When gaseous Mo(EtCp)2H2 (name: bis(ethylcyclopentadienyl)dihydridomolybdenum) is calculated with ωB97M-V//ωB97X-D3(BJ), the ΔE_relax (cation, neutral geometry → cation geometry) is -0.20 eV.

We ran r²SCAN molecular dynamics on the C recoil in C [Fd-3m] (4 C nearest neighbours, 184-atom supercell at 0 K, initial velocity ~3° from [100] and 52° from the vector to one of those neighbours, aimed to miss the C atom 3.5 Å ahead by 0.2 Å) and found that its greatest distance of the primary recoil atom from its original site for an initial kinetic energy of 35.7 eV is 3.34 Å.

When the gas-phase ion-pair dissociation e⁻ + TiH₃(SH) → TiH₂(SH)⁺ (rearranged) + H⁻ + e⁻ is calculated with r²SCAN-D4//ωB97X-D3(BJ) (remark: not checked against measurements), the reaction threshold energy from thermochemistry at 0 K is 8.96 eV.

When a Si atom (bonded to 3 O at 1.62 to 1.63 Å and 1 Si at 2.55 Å; 1.3 Å from the defect's centre; 5.3 Å into the amorphous SiO2 from the interface) at an O vacancy (charge 0; 5.5 Å into the amorphous SiO2 from the interface) in a stack of SiO₂/Si(110) is calculated with PBEsol ΔSCF on HSE06 geometries (remark: atoms' shifts narrowly missed their lab check; one small model of the interface; the frozen core made Si's shifts 12% too large in test molecules; includes this model's interface dipole), the Si 2p binding energy shift with respect to the average in the interior of defect-free silicon is 3.27 eV, the Si 2p core-level shift in the initial-state approximation, relative to the average for atoms inside the silicon in the absence of the defect is 1.47 eV and the Si 2p final-state shift, referenced to the mean peak position in the interior of the pristine Si is 1.80 eV.

When hydrogen-occupied oxygen vacancy (one H) in amorphous Ga₂O₃ (defect charge +1, H bridging two Ga at 1.58 and 1.81 Å, H to nearest O 2.23 Å) is calculated with r²SCAN (remark: a learned potential made the glass; this method's wavenumbers just missed their lab check), the highest hydrogen mode frequency, harmonic is 1979 cm⁻¹ and the Bader atomic charge of H is -0.46 e.

When a Zn atom (bonded to 4 O; 2.62 Å from the defect) at an O vacancy (charge +2; the missing O was bonded to 1 In, 1 Ga and 2 Zn; nearest metals In at 2.2 Å, Zn at 2.6 Å, Zn at 2.8 Å, Ga at 2.9 Å and Zn at 3.0 Å) in a-In–Ga–Zn–O with cation ratio In:Ga:Zn = 5:1:6 is calculated with r²SCAN (remark: not checked against measurements; a learned potential made the glass; the structure isn't a minimum in HSE06; without the cell's charged background, about 0.2 eV higher per unit of positive charge; with the core hole its sign may differ), the initial-state Zn 1s binding energy relative to the average for zinc in the defect-free film is 0.49 eV and the Zn 1s binding energy shift in the initial-state approximation, relative to the same atom without the defect is 0.45 eV.

When wurtzite-structure Al₀.₇₅Sc₀.₂₅N with 16.7% of its cation sites occupied by Ga ((0001) film, -2% epitaxial strain, one Al₂₈Sc₁₂Ga₈N₄₈ SQS supercell) is calculated with r²SCAN+rVV10, the crystal volume per cation-sublattice site is 22.30 Å³, the c/a is 1.627, the average internal parameter u is 0.3799 and the in-plane film stress, averaged over the two in-plane directions (tensile > 0) is -7.5 GPa.

We ran LC-ωPBE-D3(BJ)/SMD//B3LYP-D4 on the aqueous cleavage of the Si-H bond of Si(OSiH3)3-H (a cluster model of silicon's native oxide) by two HF (3 further explicit waters, etchant at 1 mol/L, its parts already together, associative path) (remark: this method missed its lab check) and found that its ΔG_RC relative to isolated reactants (T = 25 °C) is 41.9 kJ/mol, its ΔG(separated reactants → TS1) for Si-F formation with 2 H transfers at 25 °C is 71.5 kJ/mol, its Gibbs free energy of the intermediate (adduct) relative to the separated reactants at 25 °C is 63.6 kJ/mol, its ΔG(TS2) vs. separated reactants (Si-H breaks, 2 H transfers, 25 °C) is 94.8 kJ/mol and its product-complex free energy at 25 °C, referenced to the free reactants is -51.2 kJ/mol.

We ran r²SCAN+rVV10 on the band of the rock of NH2 bonded to Si (mixed with the Si-N stretch of NH2 bonded to Si; motion of the slab's own bonds; the higher in wavenumber of 2 such; 6 modes per cell) at the reacting site after the step N-MoF5* + NH3 → N-MoF4(NH2)* + HF (earlier: MoF6 binds at N-H and loses F as HF; one surface proton had also moved) on β-phase Si₃N₄ (0001) surface with areal densities of 6.0 NH₂/nm² and 6.0 NH/nm² (cell covering 1.5 square nanometres) (remark: not checked against measurements; the product may have lower forms; less sure, as it couples to atoms that were held) and found that its infrared intensity I_⊥ (per cell, field perpendicular to the surface plane) is 27 km/mol.

We ran LAK on r²SCAN geometries on a Zn atom (bonded to 4 O; 2.52 Å from the defect) at interstitial H (charge -1; as H on metal; nearest metals Ga at 1.5 Å, Zn at 2.5 Å, In at 2.5 Å, Ga at 3.0 Å and Zn at 3.4 Å) in a-In–Ga–Zn–O with cation ratio In:Ga:Zn = 1:3:2 (remark: such values missed their lab check; a learned potential made the glass; usually not the lowest form at this charge) and found that its ⁶⁷Zn quadrupole coupling constant (C_Q) is -9.6 MHz.

We ran TASK on tetragonal YC2 [I4/mmm] (remark: not checked against measurements) and found that its Fermi surface area (both spin channels included) is 27.7 Å⁻², its ⟨v_F⟩ is 11.4 ×10⁵ m/s and its N(E_F) is 0.222 states/(eV atom).

We ran r²SCAN + T-matrix and Boltzmann transport on F substituting for P in c-BP (q = +1, S = 1/2, F relaxed off-site, no electron-phonon scattering, defect density 1e20 cm⁻³) (remark: this method missed its lab check on dopants that give free carriers; leaves out scattering by the defect's spin or reorientation) and found that its ⟨τ_ph-def⁻¹⟩ at 1.5 THz (mass difference only) is 0.0050 ns⁻¹, its ⟨τ_ph-def⁻¹⟩ at 2 THz (mass difference only) is 0.016 ns⁻¹, its ⟨τ_ph-def⁻¹⟩ at 3 THz (mass difference only) is 0.083 ns⁻¹, its ⟨τ_ph-def⁻¹⟩ at 4 THz (mass difference only) is 0.28 ns⁻¹, its ⟨τ_ph-def⁻¹⟩ at 6 THz (mass difference only) is 1.8 ns⁻¹ and its ⟨τ_ph-def⁻¹⟩ at 8 THz (mass difference only) is 8.9 ns⁻¹.

When interstitial Al in Al₃Ti [I4/mmm] (Al-Al dumbbell on the Al site, approximately along ⟨001⟩, D0_22 structure) is calculated with PBEsol + dilute-defect thermodynamics with r²SCAN vibrations (remark: not checked against measurements), the log10 of the equilibrium defect concentration per lattice site at 400 °C in the stoichiometric crystal is -16.6, the log10 c_eq (per lattice site) at 400 °C, Al-rich by 0.2 at.% is -15.0 and the log10 c_eq (per lattice site) at 400 °C, Ti-rich by 0.2 at.% is -18.3.

We ran optB88-vdW//rev-vdW-DF2 on the reaction Ru(cymene)(chd)(g) → Ru(s) + 21/2 C(s) + 11/2 CH4(g) (chd: 1,3-cyclohexadiene, cymene: p-cymene) (remark: this method missed its lab check, putting depositions too far uphill) and found that its ΔE_rxn (electronic) is -5.72 eV, its reaction free energy at 200 °C with each gas at 1 bar is -8.81 eV, its reaction free energy at 300 °C with each gas at 1 bar is -9.38 eV and its reaction free energy at 400 °C with each gas at 1 bar is -9.93 eV.

We ran r²SCAN+rVV10 on rutile TiO2 with 1 Zr for Ti in 8 formula units ((001) film at 0% biaxial strain, space group C2/m, the ideal rutile cell's axes a ≤ b) (remark: not checked against measurements) and found that its unit cell parameter a is 4.626 Å, its b is 4.626 Å, its lattice parameter c is 2.992 Å, its V per formula unit is 32.01 Å³ and its largest deviation of α, β or γ from 90° is 0.7 °.

When a C atom (bonded to 3 H and C) of intact adsorbed Si(nPr)Cl3 on surface-hydroxylated m-HfO₂(-111) (2.3 OH_t and 2.3 OH_br per nm²) (adsorption density 0.76 nm⁻²) is calculated with HSE06 ΔSCF on r²SCAN+rVV10 geometries (remark: not checked against measurements; at best metastable, as a reacted form is lower), the core-level C 1s binding-energy shift (relative to C bonded to 3 H and C in gaseous Si(nPr)Cl3) is -0.85 eV.

When CHC-covered Si-terminated Mo₅Si₃(110) (1.01 nm² of surface per periodic cell) is calculated with rev-vdW-DF2 (remark: not checked against measurements; the surface itself rearranges), the mean formation energy per adsorbate at 7.0 per nm², against CH₄(g) and H₂(g) is 3.34 eV, the mean formation energy per adsorbate at 8.0 per nm², against CH₄(g) and H₂(g) is 3.43 eV, the mean formation energy per adsorbate at 9.0 per nm², against CH₄(g) and H₂(g) is 3.57 eV, the mean formation energy per adsorbate at 9.9 per nm², against CH₄(g) and H₂(g) is 3.67 eV and the mean formation energy per adsorbate at 11.9 per nm², against CH₄(g) and H₂(g) is 3.87 eV.

We ran a collision-limit estimate on ωB97M-V//PBE0-D3(BJ) on the gas-phase reaction Fe(iPrCp)2 → Fe(iPrCp) + iPrCp (remark: not checked against measurements; unsure, as CCSD(T) disagrees; a ground state's spin is unsure) and found that its log10 of the upper limit to the high-pressure-limit rate constant (s⁻¹) at 200 °C is -23.6, its log10 of the upper limit to the high-pressure-limit rate constant (s⁻¹) at 300 °C is -15.3 and its log10 of the upper limit to the high-pressure-limit rate constant (s⁻¹) at 400 °C is -9.5.

We ran r²SCAN molecular dynamics on the recoil ejection of Cl from the surface of Si(111) surface with every top-layer atom capped by a single Cl (outermost Cl coordinated to 1 Si of the surface, kicked straight out along the normal, lateral cell area 1.15 nm², 0 K) (remark: this method missed its lab check on differences between elements' cohesive energies) and found that its threshold energy for recoil ejection is 4.86 eV and its ratio of the threshold recoil energy T_th to the fixed-atom removal energy E_rem is 1.21.

We ran HSE06 on r²SCAN geometries on a Zn atom (neighbours O at 1.93, 1.94, 1.97 and 2.11 Å; nearest metal Ga at 3.08 Å; 2.49 Å from the defect) at interstitial H (charge +1; as a hydroxyl; nearest metals Zn at 2.5 Å, Zn at 2.5 Å, In at 2.7 Å, Ga at 3.0 Å and Ga at 3.0 Å) in amorphous InGaZnO₄ quenched at 270 K/ps (remark: such values missed their lab check; a learned potential made the glass) and found that its ⁶⁷Zn quadrupole coupling constant (C_Q) is 20.0 MHz and its EFG asymmetry parameter η is 0.46.

We ran HSE06 on N substituting for O in tetragonal GeO₂ (charge +2, spin 1/2, about C1 symmetry, nucleus: Ge with 5 O at 1.83 to 1.91 Å and 1 N at 2.04 Å, 2.04 Å from the atom with the most spin) (remark: this charge is never the stable one; the isotropic part lacks core polarization) and found that its ⁷³Ge A-tensor principal component with the smallest absolute value is 7.83 MHz, its intermediate-magnitude principal value of the ⁷³Ge hyperfine tensor is 7.88 MHz and its germanium-73 hyperfine interaction along the principal axis of strongest coupling is 8.45 MHz.

When the reaction Si-CH3 + HF → Si-F + CH4 of one molecule with one Si-CH3 bond in amorphous hydrogenated silicon carbonitride (a-SiCN:H) containing 39 at.% hydrogen (Si₃₆N₂₂C₂₈H₅₄ model) (transition state for one representative 1.86 Å Si–C bond, attacked Si coordinated by 3 N and 1 C, leaving C by 3 H and 1 Si at 109°, 112° and 113° to that bond) is calculated with r²SCAN+rVV10 (remark: the glass is a bond-switching model), the net Bader charge of the silicon atom under attack is 3.05 e, the q_Bader(leaving C) is -0.66 e, the Bader charge of the fluorine from the molecule is -0.80 e and the transferred-H Bader charge is 0.49 e.

When extra H atom at an interstitial site near the amorphous ZrO₂/amorphous SiO₂ interface (amorphous ZrO₂ layer, 4.6 Å away from interface 1, bonded to 1 oxygen when the charge is +1 and to 3 zirconium when it is -1) is calculated with HISS (remark: one site in one model; shallow levels aren't counted; its depth differs with its charge), the stable charge state q at E_F = E_V (amorphous ZrO₂) is 1 e and the stable charge q with the Fermi energy at the amorphous ZrO₂ conduction-band edge is -1 e.

When a Cl atom (bonded to Mo, and to 2 Cu of the surface; one of 2 alike) of intact adsorbed MoOCl4 on bare Cu(111) (coverage 1.14 per nm²) is calculated with r²SCAN+rVV10 (remark: at best metastable, as a reacted form is lower), the d_Cl-Mo is 2.44 Å, the distance from Cl to the nearest surface Cu atom is 2.44 Å, the longest adsorbate–surface Cl–Cu bond is 2.56 Å and the perpendicular height above the outermost heavy atom of the adsorbate-free substrate is 2.2 Å.